DFT results

According to DFT (PBEsol), cubic Ta (tantalum) in Im-3m, no. 229 (uniaxial tension along [100] superimposed on a constant hydrostatic pressure of 4 GPa, other stress components relaxed, stress and strain relative to the hydrostatic state) has a true tensile stress (at 1% tensile strain) of 1.68 GPa, a true tensile stress (at 2.5% tensile strain) of 4.15 GPa, a true tensile stress (at 5% tensile strain) of 7.74 GPa, a true tensile stress (at 7.5% tensile strain) of 10.5 GPa, a true tensile stress (at 10% tensile strain) of 13.0 GPa and a true tensile stress (at 12.5% tensile strain) of 14.9 GPa.
At the DFT (r2SCAN) level, trigonal SiO2 (silica) in P3121, no. 152 (α-quartz type, uniaxial deformation normal to (10-10), no lateral cell relaxation) (remark: past the peak, where the crystal may have given way) shows a true tensile stress (at 37.5% tensile strain) of 51.7 GPa.
According to RPBE, cubic Ge (germanium) in Fd-3m, no. 227 (one-dimensional strain normal to (100), laterally clamped) has a true tensile stress (at 1.2% tensile strain) of 1.18 GPa, a true tensile stress (at 3% tensile strain) of 2.80 GPa, a true tensile stress (at 6% tensile strain) of 5.23 GPa, a true tensile stress (at 9% tensile strain) of 7.45 GPa, a true tensile stress (at 12% tensile strain) of 9.19 GPa and a true tensile stress (at 15% tensile strain) of 10.6 GPa.
According to RPBE, rhombohedral GeTe (germanium telluride) in R3m, no. 160 (polar rhombohedral structure, in tension along [10-10], other stresses relaxed) (remark: past the peak, where the crystal may have given way) has a true tensile stress (at 2.8% tensile strain) of 0.85 GPa.
According to DFT (PBEsol), hexagonal Ru (ruthenium) in P63/mmc, no. 194 (under uniaxial tension along [0001], all other stress components relaxed) (remark: past the first instability in r2SCAN) has a true tensile stress (at 7.5% tensile strain) of 37.0 GPa, a true tensile stress (at 10% tensile strain) of 45.3 GPa, a true tensile stress (at 12.5% tensile strain) of 51.2 GPa, a true tensile stress (at 15% tensile strain) of 54.2 GPa, a true tensile stress (at 17.5% tensile strain) of 54.9 GPa and a true tensile stress (at 20% tensile strain) of 54.5 GPa.
According to DFT (PBEsol), GaAs in F-43m (in tension along [100], other stresses relaxed) has a true tensile stress (at 28.8% tensile strain) of 18.1 GPa, a true tensile stress (at 30% tensile strain) of 18.1 GPa, a true tensile stress (at 31.2% tensile strain) of 17.7 GPa and a true tensile stress (at 32.5% tensile strain) of 17.3 GPa.
At the DFT (PBEsol) level, orthorhombic TiSi2 (titanium disilicide) in Fddd, no. 70 (C54 phase, b < a < c, uniaxial tension along [110], all other stress components relaxed) shows a true tensile stress (at 21.2% tensile strain) of 17.2 GPa, a true tensile stress (at 22.5% tensile strain) of 26.5 GPa and a true tensile stress (at 25% tensile strain) of 26.4 GPa.
At the DFT (r2SCAN) level, GaN in P63mc (wurtzite structure, under a constant hydrostatic pressure of 4 GPa, in tension along [2-1-10], other stresses relaxed, stress and strain counted from the hydrostatic state) shows a true tensile stress (at 15% tensile strain) of 33.1 GPa, a true tensile stress (at 17.5% tensile strain) of 36.0 GPa, a true tensile stress (at 20% tensile strain) of 38.3 GPa, a true tensile stress (at 22.5% tensile strain) of 39.3 GPa, a true tensile stress (at 23.8% tensile strain) of 39.5 GPa and a true tensile stress (at 25% tensile strain) of 39.4 GPa.
According to DFT (PBEsol), InP in F-43m (under a constant hydrostatic tension of 2 GPa, in tension along [111], other stresses relaxed, stress and strain counted from the hydrostatic state) has a true tensile stress (at 15% tensile strain) of 10.1 GPa, a true tensile stress (at 16.2% tensile strain) of 9.96 GPa and a true tensile stress (at 17.5% tensile strain) of 9.63 GPa.
According to DFT (r2SCAN), cubic PtAl2 (platinum dialuminide) in Fm-3m, no. 225 (fluorite structure, uniaxial tension along [100], all other stress components relaxed) (remark: past the first instability in r2SCAN) has a true tensile stress (at 10% tensile strain) of 8.22 GPa, a true tensile stress (at 12.5% tensile strain) of 9.94 GPa, a true tensile stress (at 15% tensile strain) of 12.0 GPa, a true tensile stress (at 17.5% tensile strain) of 14.0 GPa, a true tensile stress (at 20% tensile strain) of 16.3 GPa and a true tensile stress (at 22.5% tensile strain) of 18.7 GPa.
According to RPBE, cubic CoSi2 (cobalt disilicide) in Fm-3m, no. 225 (fluorite lattice, [100] tensile loading under constant 4 GPa hydrostatic confinement, all other strains free to relax, stress and strain as increments from the hydrostatic preload) (remark: past the first instability in r2SCAN) has a true tensile stress (at 60% tensile strain) of 39.0 GPa, a true tensile stress (at 62.5% tensile strain) of 39.0 GPa, a true tensile stress (at 65% tensile strain) of 38.8 GPa, a true tensile stress (at 67.5% tensile strain) of 38.5 GPa and a true tensile stress (at 70% tensile strain) of 38.2 GPa.
According to RPBE, cubic C (carbon) in Fd-3m, no. 227 (uniaxial tension along [111] superimposed on a constant hydrostatic pressure of 4 GPa, other stress components relaxed, stress and strain relative to the hydrostatic state) has a true tensile stress (at 13.1% tensile strain) of 82.8 GPa, a true tensile stress (at 13.8% tensile strain) of 82.0 GPa, a true tensile stress (at 14.4% tensile strain) of 81.2 GPa and a true tensile stress (at 15% tensile strain) of 73.5 GPa.
According to RPBE, cubic Nb (niobium) in Im-3m, no. 229 (under uniaxial tension along [110], all other stress components relaxed) (remark: past the first instability in r2SCAN) has a true tensile stress (at 15% tensile strain) of 14.9 GPa, a true tensile stress (at 17.5% tensile strain) of 17.6 GPa, a true tensile stress (at 20% tensile strain) of 20.0 GPa, a true tensile stress (at 22.5% tensile strain) of 21.9 GPa, a true tensile stress (at 25% tensile strain) of 23.3 GPa and a true tensile stress (at 27.5% tensile strain) of 24.6 GPa.
At the DFT (r2SCAN) level, cubic Cu (copper) in Fm-3m, no. 225 (uniaxial tension along [111] superimposed on a constant hydrostatic pressure of 4 GPa, other stress components relaxed, stress and strain relative to the hydrostatic state) (remark: past the first instability in r2SCAN) shows a true tensile stress (at 12.5% tensile strain) of 22.6 GPa, a true tensile stress (at 15% tensile strain) of 24.9 GPa, a true tensile stress (at 17.5% tensile strain) of 26.4 GPa, a true tensile stress (at 18.1% tensile strain) of 26.6 GPa, a true tensile stress (at 18.8% tensile strain) of 26.9 GPa and a true tensile stress (at 20% tensile strain) of 27.3 GPa.
At the DFT (r2SCAN) level, cubic Al (aluminum) in Fm-3m, no. 225 (under uniaxial tension along [100], all other stress components relaxed) shows a true tensile stress (at 15% tensile strain) of 11.2 GPa and a true tensile stress (at 17.5% tensile strain) of 12.2 GPa.
According to DFT (r2SCAN), tetragonal MoSi2 (molybdenum disilicide) in I4/mmm, no. 139 (C11b, uniaxial strain ⊥ (110), transverse lattice vectors fixed) (remark: past the first instability in r2SCAN) has a true tensile stress (at 12% tensile strain) of 34.3 GPa, a true tensile stress (at 15% tensile strain) of 37.6 GPa, a true tensile stress (at 18% tensile strain) of 39.6 GPa, a true tensile stress (at 21% tensile strain) of 40.3 GPa, a true tensile stress (at 24% tensile strain) of 40.0 GPa and a true tensile stress (at 27% tensile strain) of 39.0 GPa.
At the RPBE level, an ordered substitutional alloy with Zn occupying 1/8 of the Al sites in AlN (aluminum nitride) in P63mc, no. 186 (hexagonal wurtzite, P3m1-symmetric Al7ZnN8 cell with no net charge, stretched along [0001], free of lateral and shear stress) shows a true tensile stress (at 1% tensile strain) of 2.29 GPa, a true tensile stress (at 2.5% tensile strain) of 6.45 GPa, a true tensile stress (at 5% tensile strain) of 14.1 GPa, a true tensile stress (at 7.5% tensile strain) of 21.3 GPa, a true tensile stress (at 10% tensile strain) of 27.5 GPa and a true tensile stress (at 12.5% tensile strain) of 32.1 GPa.
According to DFT (r2SCAN), cubic Ir (iridium) in Fm-3m, no. 225 (uniaxial tension along [100] superimposed on a constant hydrostatic tensile stress of 2 GPa, other stress components relaxed, stress and strain relative to the hydrostatic state) (remark: past the first instability in r2SCAN) has a true tensile stress (at 27.5% tensile strain) of 49.5 GPa and a true tensile stress (at 30% tensile strain) of 48.5 GPa.
At the DFT (r2SCAN) level, cubic Mo (molybdenum) in Im-3m, no. 229 (uniaxial tension along [100] superimposed on a constant hydrostatic tensile stress of 2 GPa, other stress components relaxed, stress and strain relative to the hydrostatic state) shows a true tensile stress (at 1% tensile strain) of 3.88 GPa, a true tensile stress (at 2.5% tensile strain) of 9.39 GPa, a true tensile stress (at 5% tensile strain) of 17.6 GPa, a true tensile stress (at 7.5% tensile strain) of 24.2 GPa, a true tensile stress (at 10% tensile strain) of 28.7 GPa and a true tensile stress (at 12.5% tensile strain) of 31.0 GPa.
At the rev-vdW-DF2 level, hexagonal MoS2 (molybdenum disulfide) in P63/mmc, no. 194 (2H phase, stretched in the [2-1-10] direction, transverse and shear stresses relaxed) (remark: the structure may change to another form before the highest stress) shows a true tensile stress (at 22.5% tensile strain) of 16.2 GPa.
According to DFT (PBEsol), cubic CeO2 (ceria) in Fm-3m, no. 225 (fluorite structure, uniaxial tension along [110], all other stress components relaxed) (remark: past the first instability in r2SCAN) has a true tensile stress (at 15% tensile strain) of 16.4 GPa, a true tensile stress (at 17.5% tensile strain) of 17.6 GPa, a true tensile stress (at 20% tensile strain) of 18.5 GPa, a true tensile stress (at 22.5% tensile strain) of 19.0 GPa, a true tensile stress (at 25% tensile strain) of 19.3 GPa and a true tensile stress (at 27.5% tensile strain) of 19.4 GPa.
According to DFT (PBEsol), rhombohedral LiNbO3 (lithium niobate) in R3c, no. 161 (LiNbO3-type, uniaxial strain perpendicular to (10-10), lateral lattice parameters fixed) has a true tensile stress (at 1.2% tensile strain) of 2.25 GPa, a true tensile stress (at 3% tensile strain) of 5.20 GPa, a true tensile stress (at 6% tensile strain) of 8.78 GPa, a true tensile stress (at 7.5% tensile strain) of 9.61 GPa, a true tensile stress (at 8.1% tensile strain) of 9.61 GPa and a true tensile stress (at 9% tensile strain) of 9.53 GPa.
According to RPBE, NiAl in Pm-3m (in uniaxial strain normal to (100), lateral lattice held) (remark: past the first instability in r2SCAN) has a true tensile stress (at 21% tensile strain) of 21.2 GPa, a true tensile stress (at 24% tensile strain) of 22.6 GPa, a true tensile stress (at 27% tensile strain) of 23.8 GPa, a true tensile stress (at 30% tensile strain) of 24.8 GPa, a true tensile stress (at 33% tensile strain) of 25.6 GPa and a true tensile stress (at 36% tensile strain) of 26.4 GPa.
At the DFT (r2SCAN) level, TiN in Fm-3m (under a constant hydrostatic pressure of 8 GPa, in tension along [111], other stresses relaxed, stress and strain counted from the hydrostatic state) (remark: past the first instability in r2SCAN) shows a true tensile stress (at 20% tensile strain) of 82.0 GPa, a true tensile stress (at 22.5% tensile strain) of 89.7 GPa, a true tensile stress (at 25% tensile strain) of 96.6 GPa, a true tensile stress (at 27.5% tensile strain) of 102.9 GPa, a true tensile stress (at 30% tensile strain) of 108.5 GPa and a true tensile stress (at 32.5% tensile strain) of 113.3 GPa.
At the DFT (r2SCAN) level, cubic Rh (rhodium) in Fm-3m, no. 225 (under uniaxial tension along [111], all other stress components relaxed) (remark: run without spin, though a magnetic state lies lower at the highest stress) shows a true tensile stress (at 1% tensile strain) of 4.65 GPa, a true tensile stress (at 2.5% tensile strain) of 11.0 GPa, a true tensile stress (at 5% tensile strain) of 20.0 GPa and a true tensile stress (at 7.5% tensile strain) of 26.9 GPa.
At the DFT (r2SCAN) level, TaN in P-6m2 (WC-type structure, under a constant hydrostatic pressure of 4 GPa, in tension along [0001], other stresses relaxed, stress and strain counted from the hydrostatic state) (remark: past the first instability in r2SCAN) shows a true tensile stress (at 17.5% tensile strain) of 100.0 GPa, a true tensile stress (at 20% tensile strain) of 107.8 GPa, a true tensile stress (at 22.5% tensile strain) of 114.4 GPa, a true tensile stress (at 25% tensile strain) of 119.6 GPa, a true tensile stress (at 27.5% tensile strain) of 123.5 GPa and a true tensile stress (at 30% tensile strain) of 125.8 GPa.
At the DFT (PBEsol) level, an ordered substitutional alloy with Bi occupying 1/16 of the Si sites in Si (silicon) in Fd-3m, no. 227 (cell formula Si15Bi, SG F-43m, charge 0, tensile axis [111], other σ_ij = 0) shows a true tensile stress (at 1% tensile strain) of 1.19 GPa, a true tensile stress (at 2.5% tensile strain) of 3.04 GPa, a true tensile stress (at 5% tensile strain) of 6.33 GPa, a true tensile stress (at 7.5% tensile strain) of 9.54 GPa, a true tensile stress (at 10% tensile strain) of 12.4 GPa and a true tensile stress (at 12.5% tensile strain) of 14.4 GPa.
At the DFT (PBEsol) level, MoP in P-6m2 (WC-type structure, in tension along [10-10], other stresses relaxed) shows a true tensile stress (at 15% tensile strain) of 29.8 GPa, a true tensile stress (at 17.5% tensile strain) of 31.2 GPa, a true tensile stress (at 18.4% tensile strain) of 31.3 GPa, a true tensile stress (at 20% tensile strain) of 31.1 GPa and a true tensile stress (at 22.5% tensile strain) of 29.1 GPa.
At the DFT (PBEsol) level, Ga2O3 in C2/m (β-gallia-type structure, axes b < c < a, β = 104°, in tension along [001], other stresses relaxed) shows a true tensile stress (at 1% tensile strain) of 2.07 GPa, a true tensile stress (at 2.5% tensile strain) of 5.18 GPa, a true tensile stress (at 5% tensile strain) of 9.77 GPa, a true tensile stress (at 6.2% tensile strain) of 11.5 GPa, a true tensile stress (at 6.6% tensile strain) of 11.9 GPa and a true tensile stress (at 7.1% tensile strain) of 12.2 GPa.
According to DFT (PBEsol), cubic RuAl (ruthenium aluminide) in Pm-3m, no. 221 (uniaxial tension along [111] superimposed on a constant hydrostatic tensile stress of 2 GPa, other stress components relaxed, stress and strain relative to the hydrostatic state) has a true tensile stress (at 1% tensile strain) of 3.12 GPa, a true tensile stress (at 2.5% tensile strain) of 7.20 GPa, a true tensile stress (at 5% tensile strain) of 12.8 GPa, a true tensile stress (at 7.5% tensile strain) of 17.0 GPa, a true tensile stress (at 10% tensile strain) of 20.0 GPa and a true tensile stress (at 12.5% tensile strain) of 22.0 GPa.
According to DFT (r2SCAN), cubic InSb (indium antimonide) in F-43m, no. 216 (under uniaxial tension along [100], all other stress components relaxed) has a true tensile stress (at 1% tensile strain) of 0.41 GPa, a true tensile stress (at 2.5% tensile strain) of 1.06 GPa, a true tensile stress (at 5% tensile strain) of 2.19 GPa, a true tensile stress (at 7.5% tensile strain) of 3.39 GPa, a true tensile stress (at 10% tensile strain) of 4.58 GPa and a true tensile stress (at 12.5% tensile strain) of 5.78 GPa.
At the DFT (r2SCAN) level, TiAl in P4/mmm (L10 structure, in tension along [001], other stresses relaxed) (remark: past the first instability in r2SCAN) shows a true tensile stress (at 35% tensile strain) of 30.9 GPa, a true tensile stress (at 37.5% tensile strain) of 31.0 GPa, a true tensile stress (at 40% tensile strain) of 30.8 GPa, a true tensile stress (at 42.5% tensile strain) of 30.4 GPa and a true tensile stress (at 45% tensile strain) of 29.8 GPa.